DFT results

r²SCAN+rVV10 run on TlInSe₂ (thallium indium selenide) (space group C2/c), (0 0 1)-oriented surface finished: surface energy σ = 0.25 J m-2
r2SCAN meta-GGA run on intermetallic LaNiGa₂ (space group Cmcm), (1 0 0)-oriented surface, NM calculation finished: surface energy σ = 1.29 J m-2